DFT results

Formula  Symmetry  Case  Theory  Remark  Result
α-cristobalite SiO2(101) with 4.9 single silanols per nm²  -  C atom (in C2H6AlO; bonded to 3 H and Al) of the adsorbed product of the step O-AlMe2* + N2O → O-AlMe(OMe)* + N2 (earlier: AlMe3 monomer binds at O-H and loses Me as CH4), coverage 0.61 per nm²  r²SCAN ΔSCF on r²SCAN+rVV10 geometries  not checked against measurements; the product may have lower forms  C 1s XPS chemical shift vs. gas-phase Al(CH3)3 (its C bonded to 3 H and Al) -0.37 eV; ΔBE_initial(C 1s) vs. C bonded to 3 H and Al in AlMe3(g) 0.13 eV; final-state (screening) contribution to the C 1s core-level shift relative to C bonded to 3 H and Al in gaseous AlMe3 -0.50 eV
amorphous In-Ga mixed oxide with a molar In-to-Ga ratio of 1:2  -  Ga atom (bonded to 5 O; 2.51 Å from the defect) at interstitial H (charge +1; as a hydroxyl; nearest metals Ga at 2.5 Å, Ga at 2.7 Å, Ga at 2.7 Å, In at 2.7 Å and Ga at 3.3 Å)  HSE06 on r²SCAN geometries  such values missed their lab check; a learned potential made the glass  ⁷¹Ga quadrupole coupling C_Q (eQV_zz/h) -12.0 MHz
IrO2 (iridium dioxide)  P4_2/mnm, #136  Bi diffusion via vacancies, at an Ir lattice site with a paired Ir vacancy, rich limits bounded by the pure elements or by spontaneously forming vacancies, no competing compounds included  RPBE on r²SCAN geometries  the same calculation in r2SCAN missed its lab check; diffusion in real samples may be far faster  activation energy of diffusion with equilibrium vacancies, Ir-rich 5.89 eV; activation energy of diffusion with equilibrium vacancies, O-rich 4.07 eV
AuAl2 (purple gold)  Fm-3m, #225  substrate-free layer, 1.06 nm thick, parallel to the (110) plane, 5-atomic-layer film with current flowing along [001] at 300 K  RPBE on rescaled r²SCAN geometries  not checked against measurements  ballistic conductance divided by width (Gb/W) 9.36 G₀/nm; Sharvin conductance per unit cross section GSh/A 0.673 ×10¹⁵ S/m²; ballistic G/A as a fraction of the bulk value 0.926; electrical conductivity normalized to the bulk value for the same constant relaxation time 0.650
surface-fluorinated monoclinic HfO2(-111) (F coverage: 18.3 atoms/nm²)  -  reaction Hf(OiPr)3* + F* + iPrOH(g) → Hf(OiPr)4* + HF(g) at a top Hf atom (originally bonded to 6 F; already out on the surface, 6.3 Å from its lattice site), on a reconstructed surface, cell area 1.31 nm²  RPBE//r²SCAN+rVV10  not checked against measurements; includes a rearrangement of the surface; the surface has many rebuilt forms, and lower ones may exist; the surface is metastable, as it has a lower form  ΔE_uptake of the ligand 0.81 eV
dissociation of adsorbed Si2Cl6 into 2 SiCl3* on Co/Si-terminated CoSi(100) precovered with 2.6 CH2CHCH2 nm⁻²  -  lateral cell area: 1.17 nm²  optB88-vdW//rev-vdW-DF2  the same calculation in rev-vdW-DF2 missed its lab check on clean surfaces' barriers  apparent activation energy relative to the gas-phase reactant -0.14 eV; coverage-induced shift of the transition-state energy from its clean-surface value, both relative to the gas phase 1.33 eV
amorphous Ga-Zn mixed oxide with a molar Ga-to-Zn ratio of 5:1  -  O atom (bonded to 2 Ga and 1 Zn; 2.73 Å from the defect) at interstitial H (charge -1; as H on metal; nearest metals Zn at 1.6 Å, Ga at 1.8 Å, Ga at 2.7 Å, Ga at 2.8 Å and Ga at 2.8 Å)  r2SCAN  not checked against measurements; a learned potential made the glass; usually not the lowest form at this charge; without the cell's charged background, about 0.2 eV higher per unit of positive charge; with the core hole its sign may differ  O 1s XPS binding energy shift (initial-state approximation) referenced to the mean of all O sites in the defect-free film -0.03 eV; O 1s binding energy shift in the initial-state approximation, relative to the same atom without the defect -0.12 eV
interstitial Ga near the interface of amorphous Al2O3 on amorphous InGaZn4O7  -  1.0 Å into the amorphous InGaZn4O7 from interface 1, bonded to 5 O at charge +3, bonded to 3 O + 1 Zn at charge +1  HSE06  one site in one model; shallow levels aren't counted; includes a wider rearrangement of the stack; the defect moves or rebonds away from this site  stable charge state across the a-InGaZn4O7 band gap 3 e
(110)-oriented silicon with hydrogen surface termination outside the reaction site  -  band of the rock of CH3 bonded to Si (mixed with the rock of CH3 bonded to Ga; 2 modes per cell) at the reacting site after the step Ga(CH3)3(g) → Ga(CH3)2* + CH3* (at two bonded surface atoms (bare Si and bare Si)), A_cell = 1.3 nm²  PBEsol  not checked against measurements; the product may have lower forms  absolute IR intensity A per cell (E-field perpendicular to the surface) 31 km/mol
GaP (F-43m) with Sn on 3.12% of the Ga sites (7.7×10²⁰ cm⁻³)  -  periodic array of neutral dopants, at the undoped r2SCAN lattice, no spin-orbit coupling  r2SCAN  the same calculation in HSE06 missed its lab check; the sampled k-points may miss some valleys  εF − εv 2.018 eV; m*_opt (electrons) 0.436 m_e; plasma energy Ep without background dielectric screening 1.56 eV
zero-bias (short-circuit) capacitor with Ir(110) contacts on both sides of a P21/c ZrO2(001) layer  -  8 cation planes, same lattice as the polar phase, twofold axis a lying along the polar phase's long axis, fcc Ir electrodes strained onto the film, abrupt monodomain  PBEsol on r²SCAN+rVV10 geometries  not checked against measurements  magnitude of the normal component of the electric field within the film 0.0 MV/cm
Si(001)–HfO2 interface  -  O atom (bonded to 1 Si at 1.64 Å and 2 Hf at 2.26 to 2.39 Å; 3.0 Å from the defect's centre; 1.4 Å into the amorphous HfO2 from the interface) at an O vacancy with added F (charge +1; 0.5 Å into the amorphous HfO2 from the interface) in a stack  PBEsol ΔSCF on HSE06 geometries  atoms' shifts narrowly missed their lab check; one small model of the interface  O 1s CLS vs. mean BE inside defect-free a-HfO2 0.51 eV; initial-state component of the O 1s binding-energy shift, referenced to the average peak position inside the pristine a-HfO2 0.60 eV; total minus initial-state O 1s BE shift, both measured from the mean line inside the amorphous HfO2 with the defect absent -0.09 eV
surface-fluorinated monoclinic HfO2(-111) (F coverage: 18.3 atoms/nm²)  -  ligand transfer F* + Zn(CH3)2 → CH3* + ZnF(CH3), which hands CH3 to a top Hf atom (originally bonded to 5 F and 3 O), A = 1.31 nm² per surface cell  ωB97M-V//r²SCAN+rVV10  r2SCAN+rVV10 missed its lab check on barriers; a lower path may exist; a more strongly bound state lies off this path; the starting site has a lower form; the surface is metastable, as it has a lower form  overall activation energy with desorption included, taken as the largest climb from any state to a later one 1.65 eV
clean AlN(0001)-2×2 with Al adatoms  -  reaction Si2H6(g) → SiH3* + SiH3* (dissociative adsorption; SiH3 goes to the Al adatom and SiH3 to the Al rest atom) at an adatom and the nearest rest atom (bare Al and bare Al), 1.00 nm² cell  HSE06-D3(BJ)//r²SCAN+rVV10  not checked against measurements  E(pre-reaction complex) − E(surface) − E(gas-phase reactant) -1.21 eV
the gas-phase protolysis WBr5 + (CH3)2NNH2 → W(CH3N(CH3)NH)Br4 + HBr  -  -  ωB97X-D3(BJ)  -  d(W-Br) for the reacting bond of reactant 1 2.39 Å; W–Br Mayer bond order in the first reactant (reacting bond) 1.20; Hirshfeld charge q_W in reactant 1 0.39 e; reacting H-N bond distance in reactant 2 1.01 Å; Mayer bond order in reactant 2 of the H–N bond involved in the reaction 0.99
oxygen vacancy in 3:1:2 amorphous In-Al-Zn oxide (In:Al:Zn cation ratio)  -  3-site average, 2 In + 2 Zn around O, EF = E_CBM, chemical potential from ½O2  HSE06  a learned potential made the glass; not checked against measurements  charged-state formation energy (q = +2) 3.36 eV
Me3In on the clean (110) face of GaSb  -  coverage 0.63 per nm², reacted: split into InC2H6 (on Sb) and CH3 (on Ga), 1 In-C bond opened  r²SCAN+rVV10  -  Σq_Bader over the original adsorbate atoms -0.11 e; adsorption-induced vacuum level shift -0.34 eV
4H-SiC  P63mc  vanadium (V, which isn't a vacancy) on Si's site next to a vacancy of C, 4H polytype, charge +1, spin 1, on the hexagonal site of C and the hexagonal site of Si, about C3v symmetry, nucleus: V with 3 C at 2.01 to 2.02 Å, part of the defect and with the most spin  PBEsol on HSE06 geometries  transition-metal guests' couplings missed their lab check; the orbital term is left out, and may be large  isotropic ⁵¹V hyperfine coupling constant -37.9 MHz; ⁵¹V anisotropic hyperfine coupling constant b (A∥ = A_iso + 2b) 2.50 MHz
amorphous-state ZrF4  -  ligand transfer F* + SiHCl(CH3)2 → Cl* + SiHF(CH3)2, which hands Cl to a top Zr atom (originally bonded to 6 F), A = 1.39 nm² per surface cell  ωB97M-V//r²SCAN+rVV10  not checked against measurements; one site of one small amorphous model  E_ads of the reactant prior to reaction (more negative = stronger binding) -0.75 eV; ΔE_rxn (separated reactants → separated products) -0.10 eV; reaction energy with products still adsorbed, relative to the separated reactants -0.88 eV; product desorption energy 0.78 eV
MgO (magnesia)  -  vacancy–N complex (V(Mg)–N(O)), charge -1, spin 1, about C2v symmetry, nucleus: O with 6 Mg at 2.10 to 2.11 Å, 5.93 Å from the atom with the most spin, mean of 2 alike  HSE06  -  ¹⁷O principal hyperfine coupling constant (smallest in magnitude) 0.01 MHz; oxygen-17 hyperfine interaction tensor eigenvalue with the middle absolute value 0.02 MHz; ¹⁷O principal hyperfine coupling constant (largest in magnitude) -0.60 MHz; core correction A1c to the ¹⁷O Fermi-contact hyperfine coupling 0.13 MHz
LiF (lithium fluoride)  Fm-3m, #225  (111) slab, 16.1 Å slab with stepped termination, surface cell a = 5.64 Å, b = 5.64 Å, γ = 60°, one of its two surfaces, outermost Li site  r2SCAN  a lower structure may be missing; may depend on the slab's thickness  QTAIM atomic charge 0.91 e; nearest Li–F separation 1.772 Å
bare Mo(110)  -  band of the C-H stretch of CH3 bonded to C (the higher in wavenumber of 2 such; one mode per cell) at the reacting site before the step Et* + H* → C2H6 (earlier: C2H6 dissociates at a bond to H), 1.1 nm² cell  r²SCAN+rVV10  -  average length of the stretching bonds 1.092 Å; longitudinal Cartesian force constant between the bonded atoms 30.4 eV/Å²
reaction H2* → 2 H* on Si-terminated IrSi(011) (axes b < a < c) precovered with 8.9 Cl per nm²  -  lateral cell area: 1.57 nm²  r²SCAN+rVV10//rev-vdW-DF2  the same calculation in rev-vdW-DF2 missed its lab check on clean surfaces' barriers; the top lies below the separated reactants or products  forward activation barrier from the adsorbed reactant -0.02 eV; reverse activation barrier from the separately adsorbed products 1.35 eV; apparent activation energy relative to the gas-phase reactant -0.27 eV
4-atom rhenium cluster on the (111) surface of silver  -  lowest-energy geometry found, no chemical reaction with the support  RPBE  the same calculation in r2SCAN+rVV10 missed its lab check  cluster binding energy per atom vs. separated adatoms on the surface (positive = bound) 2.62 eV; single-atom removal energy, referenced to an isolated adatom on the surface 3.94 eV; energy per atom relative to the bulk metal 2.98 eV; average binding energy per atom of the supported cluster, free-atom reference (positive = bound) 4.07 eV; E_2 + E_2 − EN (adsorbed clusters, N the total number of atoms) 4.56 eV